- amorphous InGaZnO4 of low density (5.53 g/cm³), Zn atom (neighbours O at 1.87, 1.91 and 1.92 Å; H at 1.76 Å; nearest metal Zn at 2.81 Å; 1.76 Å from the defect) at interstitial H (charge 0; as H on metal; nearest metals Zn at 1.7 Å, Zn at 1.8 Å, Ga at 2.6 Å, Ga at 3.3 Å and Zn at 3.3 Å): HSE06 on r²SCAN geometries (remark: a learned potential made the glass; this form is never the stable one in HSE06) integrated s spin density within the atom's PAW sphere -0.009 electrons, p component of the local spin magnetization in the PAW sphere 0.008 electrons, on-site d spin population (PAW sphere) 0.047 electrons